Computed values

[r2SCAN+rVV10] clean p(2×2)-reconstructed Si(100) surface with asymmetric dimers, band of the rock of CH3 bonded to Si (the 3rd highest in wavenumber of 3 such; one mode per cell) at the reacting site after the step SiMe3(NMe2) → SiMe3* + NMe2*, lateral cell size 1.2 nm² (remark: not checked against measurements; the product may have lower forms): infrared intensity (per cell, field normal to the surface) = 0.0 km/mol
[RPBE on r2SCAN geometries] interstitially incorporated Pd in amorphous TiB₂, seeded in the largest open-volume sites and relaxed, site-averaged (remark: the same calculation in r2SCAN missed its lab check; a learned potential made the glass; the glass settled further at some sites; an estimate, as the glass settled further at some sites; single hops understate the barrier to diffusion): solution energy at the easiest hop's saddle (against bulk Pd) = 1.31 eV
[r2SCAN+rVV10] GaAs(110), with one OH on each top Ga and one H on each top As, loss peak (mostly the O-H stretch of OH bonded to Ga) in the infrared difference spectrum (after less before, reacting groups only, field normal to the surface, 20 cm-1 line width) of the step O-H* + MoO2Cl2 → O-MoO2Cl* + HCl, 1.4 nm² cell (remark: not checked against measurements; the product may have lower forms): infrared intensity lost (per cell, as that of one line of the same height) = 35 km/mol
[LAK on r2SCAN geometries] amorphous mixed oxide of indium, gallium and zinc in the atomic proportions 1:4:1, Ga atom (bonded to 5 O; to 6 O without the defect; 2.34 Å from the defect) at an O vacancy holding one H (charge +1; as H on metal; the missing O was bonded to 1 In, 2 Ga and 1 Zn; nearest metals Ga at 1.8 Å, Zn at 2.1 Å, Ga at 2.3 Å, In at 2.4 Å and Ga at 3.5 Å) (remark: such values missed their lab check; a learned potential made the glass): quadrupole coupling C_Q of ⁷¹Ga = 18.1 MHz
[r2SCAN on r2SCAN+rVV10 geometries] amorphous ZnSnO3, reaction Zn-O + H2 → Zn-H + H-O of one molecule with one Zn-O bond, at one 2.06 Å bond picked as typical, with the attacked Zn bonded to 5 O, and the leaving O to 2 Sn and 2 Zn at angles of 104°, 109° and 110° to the bond (remark: not checked against measurements; a learned potential made the glass; the search is unsure in glasses with a metal): energy of the molecule beside the bond before it reacts (relative to the free gas and the empty glass) = 0.91 eV
[r2SCAN] diffusion of the pair of substitutional W and a vacancy on Si sites along the (110) twin boundary in MnP-type NiSi (remark: not checked against measurements; a path might leave an antisite behind; may depend on the cell's width): migration barrier (along [001]) = 1.58 eV, migration barrier (along [1-10]) = 1.58 eV, migration barrier in the easiest direction minus the bulk's = 0.33 eV, migration barrier in the easiest direction minus the bulk's, plus the segregation energy = -1.50 eV
[r2SCAN+rVV10] (101) surface of α-cristobalite SiO₂ with 4.9 Q³ silanols/nm², band of the O-H stretch of weakly hydrogen-bonded OH bonded to Si (the lower in wavenumber of 2 such; 2 modes per cell) at the reacting site before the step Mo(CO)6 → Mo(CO)5* + CO, lateral cell size 1.6 nm² (remark: such values missed their lab check in r2SCAN+rVV10; rough for a hydrogen-bonded group): anharmonic wavenumber (Morse estimate) = 3499 cm-1
[rev-vdW-DF2] CHC* → C2* + H* on Ru/Si-terminated CsCl-type RuSi(110) with 14.4 Si/nm² preadsorbed, simulation cell of 0.97 nm² in the surface plane (remark: this method missed its lab check on clean surfaces' barriers; the surface itself rearranges; the barrier may be too high, as the path starts above the reactants' lowest state): reverse activation barrier from the separately adsorbed products = 1.32 eV
[r2SCAN] interstitial B near the interface of HfO2/SiO2 on Si(001) (model 2), 0.0 Å into the amorphous SiO2 from interface 3, the second interface of SiO2 with HfO2, bonded to 2 O at charge +3, bonded to 2 Hf + 1 O at charge -1 (remark: one site in one model; a lower electronic state wasn't relaxed; includes a wider rearrangement of the stack; the defect moves or rebonds away from this site; not converged with the cell's size; its depth differs with its charge; the same calculation in HSE06 missed its lab check): effective correlation energy U (charge 0) = -1.41 eV
[r2SCAN+rVV10 on r2SCAN geometries] an extra Co atom in amorphous MgAl2O4, charge 0, mean over cells' lowest sites (remark: not checked against measurements; a learned potential made the glass): solution energy (against bulk Co) = 3.01 eV, solution energy (against a free Co atom) = -1.89 eV
[r2SCAN+rVV10] amorphous SiOCN with 11% H (modelled as Si40O40N18C10H14), reaction Si-O + H2S → Si-SH + H-O of one molecule with one Si-O bond, at one 1.68 Å bond picked for a low product, with the attacked Si bonded to 2 O, 1 N and 1 C, and the leaving O to 2 Si at an angle of 153° to the bond, before the molecule comes (remark: the glass is a bond-switching model): Bader charge of the attacked Si = 3.04 e, Bader charge of the leaving O = -1.63 e
[harmonic transition-state theory on rev-vdW-DF2] reaction MoCp2Cl2* → MoCp2Cl* + Cl* on Mo(110) precovered with 3.4 C2H5 per nm², simulation cell of 1.75 nm² in the surface plane (remark: this method missed its lab check on clean surfaces' barriers; any barrier to entering the layer is left out; may be too fast, as any rise to the separated fragments isn't counted): log10 of the reaction probability per collision from the gas (300 °C, if the layer doesn't block it) = 0.0
[r2SCAN on r2SCAN+rVV10 geometries] glassy InGaZnO₄, reaction Ga-O + H2O → Ga-OH + H-O of one molecule with one Ga-O bond, single site picked for low TS energy, d(Ga–O) = 1.91 Å, attacked Ga coordination 5 O, leaving O coordination 2 Ga + 1 In, angles to the bond at that O = 104°, 105° (remark: barely checked against measurements; a learned potential made the glass; other bonds change too; probably about 0.2 eV too low, to judge by coupled cluster on molecules; the search is unsure in glasses with a metal; a higher saddle may lie on the way): transition-state energy (relative to the free gas and the empty glass) = -0.06 eV
[transition-state theory on RPBE//r2SCAN+rVV10] OH-covered a-HfO₂ with 6.7 OH nm⁻², reaction O-AlMe2* + H2O → O-AlMe(OH)* + CH4 (co-reactant's ligand exchange; following O-H* + AlMe3 → O-AlMe2* + CH4; the grafted Al is bonded to one O and one OH of the surface), 1.19 nm² slab cell (remark: r2SCAN+rVV10 missed its lab check on barriers; a higher saddle may lie on the way; one patch of a glass that a learned potential made; the barrier may be largely the molecule's release from another site; this method's largest rise lies between other states): log10 of the rate of crossing the barrier in s⁻¹ (from the gas at 1 Torr, per free site, 100 °C) = -7.8, log10 of the rate of crossing the barrier in s⁻¹ (from the gas at 1 Torr, per free site, 200 °C) = -5.8, log10 of the rate of crossing the barrier in s⁻¹ (from the gas at 1 Torr, per free site, 300 °C) = -4.5, log10 of the rate of crossing the barrier in s⁻¹ (from the gas at 1 Torr, per free site, 400 °C) = -3.6
[PBEsol ΔSCF on r2SCAN+rVV10 geometries] pristine monoclinic ZrO₂(1̄11), C atom (in C3H9OSi; bonded to 3 H and Si; one of 3 alike) of reacted SiMe3(OH) (split into C3H9OSi (on Zr) and H (on O)), θ = 0.75 nm⁻² (remark: its lab check passed, but had no case like this; other products may be lower): core-level C 1s binding energy (from the vacuum level of the adsorbate-free surface, calibrated to one measured line) = 289.22 eV
[HSE06 ΔSCF on r2SCAN+rVV10 geometries] amorphous Al2O3 with 7.2 OH per nm², C atom (bonded to H, 2 C and Zr; one of 5 alike) of intact adsorbed ZrCp(NMe2)3, coverage 0.45 per nm² (remark: its lab check passed, but had no case like this; one small patch, and a learned potential made the glass; the surface is metastable, as it has a lower form; at best metastable, as a reacted form is lower; a bond of the surface opens): core-level C 1s binding energy (from the vacuum level of the adsorbate-free surface, calibrated to one measured line) = 290.37 eV
[HSE06] P substituting for In near the interface of Al₂O₃ with In-terminated InP(001), distance into InP from interface 1 of 3.0 Å, interface 1 being the upper (001) face of InP with cation termination, against Al₂O₃, neighbours 4 P (remark: one site in one model; includes a wider rearrangement of the stack; not converged with the cell's size; this method missed its lab check; includes rebonding): mass-weighted displacement ΔQ between the charge states (+2/0) = 24.2 amu^½ Å
[RPBE//rev-vdW-DF2] the reaction Si2Cl6* → SiCl2SiCl3* + Cl* on Si-terminated CoSi2(111) precovered with 1.3 iPr-amd per nm², 1.49 nm² cell, iPr-amd: N,N'-diisopropylacetamidinate (remark: the clean surface's cell may differ in width): energy of the transition state less that on the clean surface, both relative to the gas = 0.45 eV
[ωB97M-V//ωB97X-D3(BJ)] gas-phase protolysis Ir(EtCp)(CO)2 + N2H4 → Ir(NH2NH)(CO)2 + EtCpH, EtCpH: 1-ethylcyclopentadiene (remark: this method missed its lab check on transition metals' reaction enthalpies): reaction enthalpy at 298 K = 97.1 kJ/mol, Gibbs energy of reaction at 100 °C and 1 bar = 90.4 kJ/mol, Gibbs energy of reaction at 200 °C and 1 bar = 88.1 kJ/mol, Gibbs energy of reaction at 300 °C and 1 bar = 85.8 kJ/mol, Gibbs energy of reaction at 400 °C and 1 bar = 83.3 kJ/mol
[ωB97M-V//ωB97X-D3(BJ)] gas-phase protolysis W((CH3)3CN)2(N(CH3)2)2 + HI → W((CH3)3CN)2(N(CH3)2)I + HN(CH3)2 (remark: this method missed its lab check on transition metals' reaction enthalpies): reaction enthalpy at 298 K = -68.9 kJ/mol, Gibbs energy of reaction at 100 °C and 1 bar = -77.3 kJ/mol, Gibbs energy of reaction at 200 °C and 1 bar = -79.7 kJ/mol, Gibbs energy of reaction at 300 °C and 1 bar = -82.0 kJ/mol, Gibbs energy of reaction at 400 °C and 1 bar = -84.1 kJ/mol
[r2SCAN] amorphous mixed oxide of indium, gallium and zinc in the atomic proportions 2:1:3, In atom (neighbours O at 2.10, 2.14, 2.15 and 2.20 Å; H at 1.84 Å; nearest metal Zn at 3.00 Å; 1.84 Å from the defect) at interstitial H (charge -1; as H on metal; nearest metals In at 1.8 Å, Ga at 1.9 Å, Zn at 2.5 Å, Zn at 3.2 Å and In at 3.3 Å) (remark: such values missed their lab check, which had only other elements; a learned potential made the glass; usually not the lowest form at this charge; includes a lasting rearrangement of the glass): quadrupole coupling C_Q of ¹¹⁵In = 317 MHz, field-gradient asymmetry η = 0.24
[r2SCAN] a-GaZnO (Ga:Zn = 1:1), O atom (bonded to 2 Ga and 2 Zn at 1.85 to 2.09 Å), quenched, defect-free, sample ID 4 (remark: such values missed their lab check; a learned potential made the glass): quadrupole coupling C_Q of ¹⁷O = -3.07 MHz, field-gradient asymmetry η = 0.63
[r2SCAN] Pt-Al compound PtAl₂ (space group Fm3̄m), nearest-neighbor v_Al–Oᵢ pair (remark: a host atom left its site as it relaxed; only metastable, as the same atoms are lower as a pair; another form has nearly the same energy): relaxation volume (192-site supercell) = 1.8 Å³, distance from the defect atom to the nearest Al atom = 1.80 Å, distance from the O defect atom to the center of the vacant site = 1.32 Å, Bader charge of the O defect atom = -1.51 e
[rev-vdW-DF2 + harmonic transition-state theory] diffusion of N toward the bulk at the Al/Ni-terminated NiAl(110) surface, θ_N = 10.0 nm⁻² (7 atoms/cell), least-bound adatom, IS: lowest on-surface minimum, FS: lowest subsurface minimum at depth ≤ 2.15 Å, rest of the adlayer still adsorbed (remark: not checked against measurements; the layer reconstructs the surface, and other reconstructions may be lower; metastable, as a structure with a displaced host atom lies over 1 eV lower): log10 of the rate constant in s⁻¹ (200 °C) = -4.1, log10 of the rate constant in s⁻¹ (300 °C) = -1.2, log10 of the rate constant in s⁻¹ (400 °C) = 0.9